Simulation summary

With r²SCAN ΔSCF, we obtain for Mo-site Ta (Ta_{Mo}) in 2H-MoS2 (2H polytype, at the measured lattice, charge -1, atom: Mo with 6 S at 2.40 to 2.41 Å, 3.2 Å from the defect) (remark: such values missed their lab check, which had only other elements) an EB(Mo 3d) − EB(Mo 3d, perfect crystal) of -0.51 eV, an initial-state Mo 3d binding-energy shift with respect to the pristine crystal of -0.50 eV and a ΔEB(Mo 3d) due to final-state effects (vs. the pristine host) of -0.01 eV.